Simulation summary

Formula & Symmetry & Functional & Result \\
\hline
LaAgSi & P-6m2 & r2SCAN & d$_{NN}$(Ag–Si) 2.54 angstrom; d$_{NN}$(La–Ag) 3.32 angstrom \\
K$_2$CePaSe$_4$ & P2/m & r2SCAN+rVV10 & d$_{NN}$(Pa–Se) 2.94 angstrom; d$_{NN}$(Ce–Se) 2.99 angstrom; d$_{NN}$(K–Se) 3.27 angstrom \\